Computed values

The band of the O-H stretch of weakly hydrogen-bonded OH bonded to Si (the lower in wavenumber of 2 such; 3 modes per cell) at the reacting site before the step O-SiMe3* + Al2Me6 → O-Al2Me5* + SiMe4 (earlier: SiMe3(NMe2) binds at O-H and loses NMe2 as HNMe2) on α-cristobalite SiO2(101) surface with 4.9 single silanol groups per nm² (in-plane cell area of 1.6 nm²) was studied in r²SCAN+rVV10 (remark: such values missed their lab check in r2SCAN+rVV10), where its harmonic wavenumber of the band's lowest mode equals 3689 cm-1 and its harmonic wavenumber of the band's highest mode equals 3697 cm-1.

Within r²SCAN+rVV10, the band of the bend of CH bonded to two C and Ru (mixed with the C-C stretch of CH bonded to two C and Ru; the highest in wavenumber of 4 such; 2 modes per cell) at the reacting site after the step N-H* + RuCp2 → N-Ru(C5H5)* + CpH on β-Si3N4(0001) (NH2: 6.0 nm⁻², NH: 6.0 nm⁻²) (in-plane cell area of 1.5 nm²) (remark: such values missed their lab check in r2SCAN+rVV10; the product may have lower forms) is found to have a harmonic wavenumber of the band's lowest mode of 1417 cm-1 and a harmonic wavenumber of the band's highest mode of 1430 cm-1.